Crystal; System; Theory; Remark; ¹⁷O quadrupole coupling constant (C_Q) [MHz]
amorphous InGaZnO4 of low density (5.53 g/cm³); "O atom (bonded to 3 In and 1 Zn; 3.33 Å from the defect) at interstitial H (charge -1; as H on metal; nearest metals In at 1.8 Å, In at 2.0 Å, In at 3.3 Å, Zn at 3.4 Å and Ga at 3.4 Å)"; LAK on r²SCAN geometries; "such values missed their lab check; a learned potential made the glass; usually not the lowest form at this charge"; 3.50